hybrid DFT (HSE06) gives Wᵢ in alpha-Al₂O₃ (charge +1, spin 1/2, about Ci symmetry, nucleus: Al with 6 O at 1.83 to 1.98 Å, 3.69 Å from the atom with the most spin, mean of 2 alike) a spin-up minus spin-down electron count in the atom's Voronoi cell of 0.001 electrons.
binary-encounter-Bethe (BEB) theory on Hartree-Fock orbitals with an ωB97M-V threshold predicts that gaseous RuF4 (name: ruthenium tetrafluoride) (remark: not checked against measurements; Hartree-Fock's electronic state may differ from DFT's) has a total electron impact ionisation cross-section at 200 eV of 7.14 Å², a total electron impact ionisation cross-section at 500 eV of 4.84 Å² and a total electron impact ionisation cross-section at 1000 eV of 3.11 Å².
harmonic transition-state theory on RPBE//rev-vdW-DF2 gives the decomposition of surface-bound BI₃ to surface-bound BI₂ and iodine adatom on Mo(111) (remark: no saddle was found on the path; a reactant or product has no intact minimum; further bonds break past the saddle) a log₁₀ of the forward rate constant k_f (s⁻¹) at 200 °C of 12.9, a log₁₀ of the forward rate constant k_f (s⁻¹) at 300 °C of 12.9, a log₁₀ of the forward rate constant k_f (s⁻¹) at 400 °C of 13.0 and a common logarithm of the reaction probability per molecule striking the surface from the gas at 300 °C of 0.0.
rev-vdW-DF2 gives the surface reaction MoI₂* + H* → MoI* + HI* on the Si-terminated (112) surface of tetragonal MoSi₂ (remark: the saddle has no imaginary mode on a rigid slab) a Mo-I bond length in the transition state (breaking bond) of 4.85 angstrom, a forming I-H bond distance at the TS of 1.71 angstrom, a net adsorbate charge at the transition state from Bader analysis of -0.12 e and a ZPE correction to E_a,fwd of -0.07 eV.
DFT (r2SCAN) gives Pᵢ in Al₇BN₈ (Cm) (atomically ordered alloy) a nearest-neighbour distance d_NN of P (neighbour: N), charge +3 of 1.67 angstrom, a nearest-neighbour distance d_NN of P (neighbour: N), charge +1 of 1.77 angstrom, a nearest-neighbour distance d_NN of P (neighbour: B), charge 0 of 1.80 angstrom, a nearest-neighbour distance d_NN of P (neighbour: B), charge -1 of 1.82 angstrom and a nearest-neighbour distance d_NN of P (neighbour: B), charge -3 of 1.95 angstrom.
RPBE//rev-vdW-DF2 gives the reaction CH3OH* → CH2OH* + H* on N-terminated ε-TaN(10-11) (remark: not checked against measurements) a ΔE_r (each adsorbed species calculated separately) of -0.36 eV.
DLPNO-CCSD(T)/CBS//B3LYP-D4 plus ωB97M-V/SMD solvation predicts that the H₂O₂ + GeH(OH)₂(SiH₃) reaction yielding H₂O + GeH(OH)₂(OSiH₃) in water (solutes in molecular (undissociated) form, 1 M in pure water, implicit solvation only) (remark: checked against only a few measurements) has a reaction Gibbs energy Δ_rG at 25 °C of -464.0 kJ mol⁻¹.
PBEsol + Landauer transport gives Al substituting for Sc at the asymmetric 35.4° grain boundary (1 -4 1)/(-11 -4 5) (Σ27) in L12 Al3Sc (lowest arrangement found, 3.76 antisite atoms per nm²) (remark: the same calculation in r2SCAN missed its lab check on pure metals' clean boundaries) an area-specific resistance of 1.72 fΩ m², a mean electron reflectance with the (1 4̄ 1) grain as the incident side of 50.1 %, a mean electron reflectance with the (1̄1 4̄ 5) grain as the incident side of 49.1 % and a conductance per area from the Landauer formula of 0.2889 ×10¹⁵ S/m².
DD-RSH-CAM predicts that Au(Si) in α-Si₃N₄ (Wyckoff position 6c, coordinated by 4 N at an average distance of 1.74 Å) (remark: spin-orbit coupling matters here, and is left out; less sure for a partly filled d or f shell; the carriers may be the host's own; a charge may not be stable) has a (+3/0) thermodynamic transition level above the valence band edge of 1.21 eV and a (+3/0) thermodynamic transition level below the conduction band edge of 6.04 eV.
transition-state theory on optB88-vdW//r2SCAN+rVV10 predicts that the reaction Mo(PhEt)2 → C16H19Mo* + H* (by C-H scission; Mo(PhEt)2 = bis(ethylbenzene)molybdenum) at a full inhibitor layer of (dimethylamino)trimethylsilane (bound by SiMe3(NMe2) → SiC5H14N* + ½ H2; 2.0 per nm²) on clean (110) surface of tungsten (surface cell area 1.48 nm², p = 10 Pa) (remark: not checked against measurements; a structure isn't fully relaxed; an unconfirmed saddle; assumes that the H is carried off; other bonds change too; the inhibitors move aside, over an unknown barrier; with estimated vibrations) has a common logarithm of the net per-site reaction rate in s⁻¹ at 150 °C, competition from other reactions ignored of -13.2, a common logarithm of the net per-site reaction rate in s⁻¹ at 250 °C, competition from other reactions ignored of -11.3 and a common logarithm of the net per-site reaction rate in s⁻¹ at 350 °C, competition from other reactions ignored of -9.9.
RPBE//r2SCAN+rVV10 gives the etch step (*Ge)SiF3 + HF(g) → *GeH + SiF4(g) (HF breaking the last Si-Ge back bond; once the site has reacted with 2 F2; Ge in place of three of the site's Si neighbours) on mono-F-terminated Si(100)-(2×1) (one F bonded to each dimer atom) (1.18 nm² supercell) (remark: not checked against measurements) an adsorption energy of the unreacted molecule (negative = exothermic) of 0.05 eV and a net reaction energy including product desorption, relative to the separated reactants of -1.84 eV.
transition-state theory on r2SCAN+rVV10 predicts that one H2O molecule in carbon-doped oxide (SiCOH) with one CH3 for every three Si (amorphous Si₃₀C₁₀O₅₅H₃₀ model) (single-cell bottleneck, center-to-nearest-atom distance 1.13 Å in the pristine glass, closest approach 1.84 Å between H and O) (remark: not checked against measurements; the glass is a bond-switching model; uncertain by an order of magnitude or more; a real film may be far more permeable) has a log_10 of the 200 °C dilute-gas permeability through that cell, expressed in mol s⁻¹ m⁻¹ Pa⁻¹ of -16.9 and a log_10 of the 400 °C dilute-gas permeability through that cell, expressed in mol s⁻¹ m⁻¹ Pa⁻¹ of -16.3.
ωB97M-V//ωB97X-D3(BJ) gives the gas-phase dissociation EtC≡CEt⁺ → CH3CH2CC + C2H5⁺ (parent molecule: 3-hexyne) (remark: not checked against measurements) a dissociation energy at 0 K of 4.44 eV.
RPBE//rev-vdW-DF2 predicts that the reaction Mo(NH3)F3* → Mo(NH2)(HF)F2* on Mo/N-terminated β-Mo2N(001) has a transition-state energy relative to the adsorbed reactant of 1.15 eV.
DFT-PBEsol predicts that L12 Al3Lu (Pm-3m) (remark: not checked against measurements) has an EPC constant λ of 0.262, a transport e-ph coupling strength λ_tr of 0.264 and a logarithmic mean phonon energy, ω_log of 22.7 meV.
RPBE//rev-vdW-DF2 gives the decomposition of adsorbed Al(acac)Cl₂ to adsorbed AlCl₂ and an adsorbed acetylacetonate ligand on the Al/Rh-terminated (110) surface of RhAl (acac: acetylacetonate) (remark: DFT didn't follow the whole path; the reactant is unbound in this method, so this means little) a transition-state energy relative to the adsorbed reactant of 0.80 eV.
hybrid DFT (HSE06) predicts that a-InGaZnO (In:Ga:Zn = 2:3:1) with one O atom replaced by F (on a threefold O site with In neighbors at 2.05, 2.08 and 2.11 Å in the pristine host, Fermi energy at the conduction band edge, with respect to ½F₂ and ½O₂) (remark: a learned potential made the glass; not checked against measurements; one site in one model; the ion has left its site, so it's more like an interstitial near a neutral vacancy) has an energy required to form the defect in charge state -1 of 0.45 eV.
PBE0-D3(BJ) gives the gas-phase reaction Cu(acac)(NMe3) → Cu(acac) + NMe3 (acac: acetylacetonato) (remark: this method missed its lab check) a bond dissociation enthalpy, ΔH_298 of 119.2 kJ mol⁻¹ and a ΔS of reaction at T = 298 K and p = 1 bar of 159 J/(mol K).
DFT (r2SCAN) predicts that H(O) in ZrHfO₄ (P2₁) (chemically ordered alloy, host site 2a with 2 Zr/1 Hf/1 O coordination, d_avg = 2.21 Å) has a hydrogen Bader net charge at a total defect charge of +1 of -0.65 e, a hydrogen Bader net charge at a total defect charge of 0 of -0.71 e and a hydrogen Bader net charge at a total defect charge of -1 of -0.69 e.
r2SCAN with semicore states predicts that an O atom (bonded to 2 Ga and 2 Zn at 1.87 to 2.27 Å) in amorphous oxide with a metal composition of In:Ga:Zn = 5:1:3 (melt-quench model no. 2, without defects) (remark: such values missed their lab check; a learned potential made the glass) has a nuclear quadrupole coupling constant C_Q of ¹⁷O of 3.24 MHz.
DFT (r2SCAN) gives a Si dangling bond (backed by two Si and one O) with added H near the interface of HfO2/SiO2 on Si(001) (model 2) (0.6 Å beneath the top (001) surface of Si in contact with SiO₂, interface 1) (remark: one site in one model; a lower structure may be missing; the same calculation in HSE06 missed its lab check) a passivation energy relative to H₂ molecules (negative if exothermic) with the Fermi level at Si midgap of -1.33 eV.
ωB97M-V/SMD//B3LYP-D4 with no outer waters gives the uncharged aqueous species [Si(C₂H₄NO₂)₂(OH)₂] (octahedral, singlet, ligand bound by 2 amine N and 2 carboxyl O; ligand, in any protonation state: glycinate) a highest occupied MO energy of -10.473 eV, a LUMO energy (may be a diffuse state) of 0.779 eV, a solvation energy ΔE_solv in implicit solvent of -150.3 kJ mol⁻¹ and a dipole moment of 8.92 D.
ωB97M-V//ωB97X-D3(BJ) predicts that the gas-phase dissociation Ta(tBu)F4 → Ta(tBu)F3 + F (remark: not checked against measurements) has a bond dissociation energy (BDE) at 0 K of 6.07 eV.
DFT (r2SCAN) gives F hopping between interstitial positions in TiSi₂ (Fddd) (with a the shortest axis and c the longest, at the highest saddle for diffusion within the (010) plane, F next to 2 Ti and 2 Si, host Si displaced off the lattice sites) a d_min(F-Ti) of 1.96 angstrom, a d_min(F-Si) of 2.05 angstrom, a F–vacancy distance (vacancy on the nearest ideal Si site) of 1.55 angstrom and a F jump distance of 1.56 angstrom.